Simulation summary

According to DFT-r2SCAN, triclinic CuAu$_{3}$Ga [P$\bar{1}$] has a plasma frequency of 7.08 eV, a rms Fermi velocity of 10.3 ×10⁵ m/s, a resistivity times mean free path of 10.5 ×10⁻¹⁶ Ω m², a lowest plasma frequency of 5.89 eV, a highest plasma frequency of 7.83 eV and a resistivity times mean free path along best axis of 8.58 ×10⁻¹⁶ Ω m².